First-principles data

At the AMSET without the carriers' screening of phonons (r2SCAN's bands fitted to HSE06's, with spin-orbit coupling) level, BeAg2GeO4 (space group I-4) shows a Fröhlich scattering fraction for holes in the impurity-free crystal at 300 K of 82 %, a p-type power factor anisotropy at 300 K (AMSET, best-axis peak over worst-axis value at the same doping) of 9.6, a peak thermoelectric power factor (PF) for holes along the most favorable axis calculated with AMSET at 300 K of 5.7 μW/(cm K²), a p-type conductivity at p = 10¹⁹ cm⁻³ and 300 K (AMSET) of 2 S/cm and an AMSET-calculated mobility at 300 K for a hole concentration of 10¹⁹ cm⁻³ of 1 cm²/(V s). According to AMSET without the carriers' screening of phonons (r2SCAN's bands fitted to HSE06's, with spin-orbit coupling), Cu2MgSiTeSe3 (space group Cm) has a Fröhlich scattering fraction for holes in the impurity-free crystal at 300 K of 96 %, a p-type power factor anisotropy at 300 K (AMSET, best-axis peak over worst-axis value at the same doping) of 2.5, a peak thermoelectric power factor (PF) for holes along the most favorable axis calculated with AMSET at 300 K of 13.2 μW/(cm K²), a p-type conductivity at p = 10¹⁹ cm⁻³ and 300 K (AMSET) of 70 S/cm and an AMSET-calculated mobility at 300 K for a hole concentration of 10¹⁹ cm⁻³ of 44 cm²/(V s). According to AMSET without the carriers' screening of phonons (r2SCAN's bands fitted to HSE06's, with spin-orbit coupling), SrCuAs (space group P63/mmc) has a Fröhlich scattering fraction for holes in the impurity-free crystal at 300 K of 99 %, a p-type power factor anisotropy at 300 K (AMSET, best-axis peak over worst-axis value at the same doping) of 5.5, a peak thermoelectric power factor (PF) for holes along the most favorable axis calculated with AMSET at 300 K of 10.8 μW/(cm K²), a p-type conductivity at p = 10¹⁹ cm⁻³ and 300 K (AMSET) of 247 S/cm and an AMSET-calculated mobility at 300 K for a hole concentration of 10¹⁹ cm⁻³ of 154 cm²/(V s). According to AMSET without the carriers' screening of phonons (r2SCAN's bands fitted to HSE06's, with spin-orbit coupling), ordered Mg0.5Hg0.5Se (space group Pmn2_1) has a Fröhlich scattering fraction for holes in the impurity-free crystal at 300 K of 95 %, a p-type power factor anisotropy at 300 K (AMSET, best-axis peak over worst-axis value at the same doping) of 107.2, a peak thermoelectric power factor (PF) for holes along the most favorable axis calculated with AMSET at 300 K of 11.2 μW/(cm K²), a p-type conductivity at p = 10¹⁹ cm⁻³ and 300 K (AMSET) of 26 S/cm and an AMSET-calculated mobility at 300 K for a hole concentration of 10¹⁹ cm⁻³ of 17 cm²/(V s). According to AMSET without the carriers' screening of phonons (r2SCAN's bands fitted to HSE06's, with spin-orbit coupling), CdBeGe2P4 (space group I-4) has a Fröhlich scattering fraction for holes in the impurity-free crystal at 300 K of 87 %, a p-type power factor anisotropy at 300 K (AMSET, best-axis peak over worst-axis value at the same doping) of 1.2, a peak thermoelectric power factor (PF) for holes along the most favorable axis calculated with AMSET at 300 K of 23.3 μW/(cm K²), a p-type conductivity at p = 10¹⁹ cm⁻³ and 300 K (AMSET) of 227 S/cm and an AMSET-calculated mobility at 300 K for a hole concentration of 10¹⁹ cm⁻³ of 142 cm²/(V s). At the AMSET without the carriers' screening of phonons (r2SCAN's bands fitted to HSE06's, with spin-orbit coupling) level, CdAg2SiSe4 (space group I-42m) shows a Fröhlich scattering fraction for holes in the impurity-free crystal at 300 K of 89 %, a p-type power factor anisotropy at 300 K (AMSET, best-axis peak over worst-axis value at the same doping) of 3.0, a peak thermoelectric power factor (PF) for holes along the most favorable axis calculated with AMSET at 300 K of 10.9 μW/(cm K²), a p-type conductivity at p = 10¹⁹ cm⁻³ and 300 K (AMSET) of 24 S/cm and an AMSET-calculated mobility at 300 K for a hole concentration of 10¹⁹ cm⁻³ of 15 cm²/(V s). At the AMSET without the carriers' screening of phonons (r2SCAN's bands fitted to HSE06's, with spin-orbit coupling) level, Mg2GeS4 (space group Pnma) shows a Fröhlich scattering fraction for holes in the impurity-free crystal at 300 K of 96 %, a p-type power factor anisotropy at 300 K (AMSET, best-axis peak over worst-axis value at the same doping) of 1.9, a peak thermoelectric power factor (PF) for holes along the most favorable axis calculated with AMSET at 300 K of 5.1 μW/(cm K²), a p-type conductivity at p = 10¹⁹ cm⁻³ and 300 K (AMSET) of 10 S/cm and an AMSET-calculated mobility at 300 K for a hole concentration of 10¹⁹ cm⁻³ of 7 cm²/(V s). According to AMSET without the carriers' screening of phonons (r2SCAN's bands fitted to HSE06's, with spin-orbit coupling), As2Se2S (space group C2/m) has a Fröhlich scattering fraction for holes in the impurity-free crystal at 300 K of 96 %, a p-type power factor anisotropy at 300 K (AMSET, best-axis peak over worst-axis value at the same doping) of 6.0, a peak thermoelectric power factor (PF) for holes along the most favorable axis calculated with AMSET at 300 K of 13.6 μW/(cm K²), a p-type conductivity at p = 10¹⁹ cm⁻³ and 300 K (AMSET) of 46 S/cm and an AMSET-calculated mobility at 300 K for a hole concentration of 10¹⁹ cm⁻³ of 29 cm²/(V s). At the AMSET without the carriers' screening of phonons (r2SCAN's bands fitted to HSE06's, with spin-orbit coupling) level, ordered Mg0.5Zn0.5S (space group P-4m2) shows a Fröhlich scattering fraction for holes in the impurity-free crystal at 300 K of 82 %, a p-type power factor anisotropy at 300 K (AMSET, best-axis peak over worst-axis value at the same doping) of 1.1, a peak thermoelectric power factor (PF) for holes along the most favorable axis calculated with AMSET at 300 K of 7.6 μW/(cm K²), a p-type conductivity at p = 10¹⁹ cm⁻³ and 300 K (AMSET) of 15 S/cm and an AMSET-calculated mobility at 300 K for a hole concentration of 10¹⁹ cm⁻³ of 9 cm²/(V s). According to AMSET without the carriers' screening of phonons (r2SCAN's bands fitted to HSE06's, without spin-orbit coupling), GaZn2NaTe4 (space group I-42m) (temperature: 300, bands: hse06, carriers: holes, doping: 19) has a Fröhlich scattering fraction for holes in the impurity-free crystal at 300 K of 87 %, a Fröhlich scattering rate for holes in the pristine material at 300 K of 85.4 per ps and a thermoelectric power from AMSET for 10¹⁹ holes/cm³ at 300 K of 346 uV/K. According to AMSET without the carriers' screening of phonons (r2SCAN's bands fitted to HSE06's, with spin-orbit coupling), Bi2OS2 (space group P4/nmm) has a Fröhlich scattering fraction for holes in the impurity-free crystal at 300 K of 93 %, a p-type power factor anisotropy at 300 K (AMSET, best-axis peak over worst-axis value at the same doping) of 1000, a peak thermoelectric power factor (PF) for holes along the most favorable axis calculated with AMSET at 300 K of 23.4 μW/(cm K²), a p-type conductivity at p = 10¹⁹ cm⁻³ and 300 K (AMSET) of 176 S/cm and an AMSET-calculated mobility at 300 K for a hole concentration of 10¹⁹ cm⁻³ of 110 cm²/(V s). At the AMSET without the carriers' screening of phonons (r2SCAN's bands fitted to HSE06's, with spin-orbit coupling) level, CdGeP2 chalcopyrite shows a Fröhlich scattering fraction for holes in the impurity-free crystal at 300 K of 95 %, a p-type power factor anisotropy at 300 K (AMSET, best-axis peak over worst-axis value at the same doping) of 1.2, a peak thermoelectric power factor (PF) for holes along the most favorable axis calculated with AMSET at 300 K of 14.0 μW/(cm K²), a p-type conductivity at p = 10¹⁹ cm⁻³ and 300 K (AMSET) of 220 S/cm and an AMSET-calculated mobility at 300 K for a hole concentration of 10¹⁹ cm⁻³ of 137 cm²/(V s).